When a neutral oxygen monovacancy (VO) (4-fold site) in rhombohedral LiNi₂IO₆ (R3, no. 146) (40-atom cell) is calculated with r2SCAN meta-GGA, the total spin magnetic moment of the cell is 0.000 μB and the max. atomic spin moment m_s is 1.561 μB.